Calculations on hexagonal YH3O3 (0001) (film 3.5 angstroms in thickness) with DFT-PBEsol yield an electron affinity of 1.3 eV. Calculations on nitrogen on the oxygen site in a sheet of Pb2CdO2I2 (1 out of 10) with HISS yield an electron affinity of 4.6 eV. Calculations on orthorhombic rubidium trichlorostannate (0 1 0) [No. 38] (film 7.6 angstroms in thickness) with DFT-PBEsol (remark: doubtful: the cells may differ in a second way, such as a distortion that only some of them made, so their differences needn't come from the stated change) yield an electron affinity of 2.9 eV. With AM05, we obtain for trigonal RbNaPb2As2 (11-20) [No. 156] (film 8.5 angstroms in thickness) an electron affinity of 2.6 eV. With HSE12s, we obtain for trigonal BeZnTe2 (11-20) [No. 156] (film 6.2 angstroms in thickness) an electron affinity of 3.6 eV. Calculations on orthorhombic Pb3S2Se (1 0 0) [No. 71] (film 8.4 angstroms in thickness) with DFT-r2SCAN yield an electron affinity of 3.2 eV. With WC, we obtain for a free-standing 2D crystal of In2SeS an electron affinity of 4.5 eV. Calculations on a free-standing 2D crystal of Bi4Sb2SeTe8 with DFT-PBEsol yield an electron affinity of 4.5 eV. With DFT-HSE06, we obtain for monoclinic Rb5Cl4I (0 1 0) [No. 12] (film 9.4 angstroms in thickness) an electron affinity of 1.3 eV. Calculations on monoclinic Tl2HSBr (1 0 0) [No. 11] (film 18.0 angstroms in thickness) with r²SCAN+rVV10+SOC yield an electron affinity of 3.2 eV. Calculations on monoclinic Ca2NbN3 (1 0 0) [No. 15] (film 9.2 angstroms in thickness) with DFT-PBEsol yield an electron affinity of 2.8 eV. Calculations on tetragonal Al3AsSb2 (1 0 0) [No. 119] (film 6.4 angstroms in thickness) with r²SCAN+rVV10 yield an electron affinity of 4.9 eV. With DFT (LDA), we obtain for a free-standing 2D crystal of TaOI2 an electron affinity of 4.2 eV. Calculations on monoclinic K2PbSn2Se4 (0 1 0) [No. 12] (film 4.2 angstroms in thickness) with DFT-PBEsol yield an electron affinity of 3.6 eV. With SCAN+rVV10, we obtain for monoclinic In2GaP2As (0 1 0) [No. 8] (film 10.2 angstroms in thickness) an electron affinity of 4.1 eV. Calculations on monoclinic BaI2O6 (1 1 0) [No. 15] (film 12.3 angstroms in thickness) with DFT-PBEsol yield an electron affinity of 2.8 eV. Calculations on rhombohedral In2Ga2N3As (11-20) [No. 160] (film 5.3 angstroms in thickness) with DFT-PBEsol yield an electron affinity of 4.7 eV. Calculations on the (110) surface of BeGeN2 [I-42d] (5.9 Å film) with DFT (LDA) yield an electron affinity of 4.0 eV. When ZnTe (cubic, F-43m) is measured, the electron affinity is 3.5 eV. Calculations on zinc telluride (1 1 0) (film 12.8 angstroms in thickness) with DFT (LDA) yield an electron affinity of 3.4 eV. With DFT-PBEsol, we obtain for a free-standing 2D crystal of SnPtO4 an electron affinity of 5.2 eV. Calculations on monoclinic GaAl4P4As (0 1 0) [No. 8] (film 7.8 angstroms in thickness) with WC yield an electron affinity of 4.2 eV. With r²SCAN+D3(BJ), we obtain for the (11-20) surface of delafossite CuAlO2 [R-3m] (5.7 Å film) an electron affinity of 2.8 eV. Calculations on the (100) surface of LiAgMoO4 [I-4] (10.1 Å film) with r²SCAN+rVV10 yield an electron affinity of 3.9 eV. Calculations on the (010) surface of InGa2AsSb2 [Cm] (8.6 Å film) with GAM yield an electron affinity of 3.7 eV. Calculations on tetragonal Cd2Hg2ZnTe5 (1 0 0) [No. 119] (film 4.5 angstroms in thickness) with DFT-PBEsol yield an electron affinity of 3.6 eV. With DFT-PBEsol, we obtain for the (001) surface of Y2PbTe4 [C2/m] (20.4 Å film) an electron affinity of 5.0 eV. With DFT-r2SCAN, we obtain for a free-standing 2D crystal of monoclinic VSn2PtS8 [No. 8] (N = 2 layers) an electron affinity of 6.2 eV. With DFT-r2SCAN, we obtain for a free-standing 2D crystal of hafnium pentatelluride an electron affinity of 4.4 eV. Calculations on a free-standing 2D crystal of ZrTi2Sn2S10 with DFT-HSE06 yield an electron affinity of 5.7 eV. Calculations on a slab cut parallel to the (11-20) plane of BaMoF6 (roughly 11 angstroms thick, using the ordered phase's crystallographic axes, outermost fluorine atoms replaced by hydrogen) with DFT-r2SCAN yield an electron affinity of 5.2 eV. With HSE03, we obtain for tetragonal Cs2MgI4 (1 0 0) [No. 139] (film 14.5 angstroms in thickness) an electron affinity of 2.6 eV. Calculations on a free-standing 2D crystal of orthorhombic WMoS4 [No. 35] (1-layer) with BEEF-vdW yield an electron affinity of 4.4 eV.